Simulation summary

compound & symmetry & functional & result \\
\hline
KZnP & #187 & r2SCAN + SOC & SOC-induced valence-band spin splitting 0.00 meV; SOC-induced conduction-band spin splitting 0.00 meV \\
LiInTeS$_{4}$ & #74 & r2SCAN + SOC & SOC-induced valence-band spin splitting 0.00 meV; valence-band spin-splitting strength α$_{v}$ 0.00 eV Å; SOC-induced conduction-band spin splitting 0.00 meV; conduction-band spin-splitting coefficient α 0.00 eV Å \\
C$_{11}$H$_{15}$ClN$_{4}$O & #2 & r2SCAN + SOC & SOC-induced valence-band spin splitting 0.00 meV; valence-band spin-splitting strength α$_{v}$ 0.00 eV Å; SOC-induced conduction-band spin splitting 0.00 meV; conduction-band spin-splitting coefficient α 0.00 eV Å \\
C$_{14}$H$_{18}$O$_{12}$S$_{2}$Zn & #2 & r2SCAN + SOC & SOC-induced valence-band spin splitting 0.00 meV; valence-band spin-splitting strength α$_{v}$ 0.00 eV Å; SOC-induced conduction-band spin splitting 0.00 meV; conduction-band spin-splitting coefficient α 0.00 eV Å \\
BaBiAuSe3 & P21/m & r2SCAN + SOC & SOC-induced valence-band spin splitting 0.00 meV; valence-band spin-splitting strength α$_{v}$ 0.00 eV Å; SOC-induced conduction-band spin splitting 0.00 meV; conduction-band spin-splitting coefficient α 0.00 eV Å \\
Ba$_{2}$CdP$_{2}$ & #36 & r2SCAN + SOC & SOC-induced valence-band spin splitting 0.00 meV; valence-band spin-splitting strength α$_{v}$ 0.05 eV Å; SOC-induced conduction-band spin splitting 0.00 meV \\
elpasolite Rb$_{2}$NaScF$_{6}$ & - & r2SCAN + SOC & SOC-induced valence-band spin splitting 0.00 meV; valence-band spin-splitting strength α$_{v}$ 0.00 eV Å; conduction-band split-off energy 0.024 eV; SOC-induced conduction-band spin splitting 0.00 meV; conduction-band spin-splitting coefficient α 0.00 eV Å \\
CaCeNb2O8 & I-4 & r2SCAN + SOC & SOC-induced valence-band spin splitting 23 meV; SOC-induced conduction-band spin splitting 45 meV \\